crystal & case & functional & remark & energy required for removal at the least strongly held site found, any ligands being taken from the surface [eV] \\
\hline
Si(110), H-capped at every top Si atom, with F in place of 7.2 H per nm² & removal of one surface atom as SiF2(g), 1.25 nm² cell & RPBE//r²SCAN+rVV10 & not checked against measurements; an upper bound & 2.43 \\
bixbyite-type In2O3(111) prehydroxylated with 3.4 OH/nm² in bridge sites, after uptake of 4.5 HF/nm² & removal of one surface atom as InF3(g), 1.78 nm² cell & r²SCAN+rVV10 & not checked against measurements; a rebuilt layer, which a real surface needn't reach; an upper bound & 6.03 \\
initially clean InP(110) after adsorption of 16.3 H atoms per nm² & removal of one surface atom as InH(g), 1.47 nm² cell & RPBE//r²SCAN+rVV10 & not checked against measurements; a rebuilt layer, which a real surface needn't reach; an upper bound & 1.62 \\
Ru(0001)-(2×2)-O (0.25 ML, hcp sites) after adsorption of 7.9 F/nm² & removal of one surface atom as RuF(g), 1.01 nm² cell & r²SCAN+rVV10 & not checked against measurements; an upper bound & 6.97 \\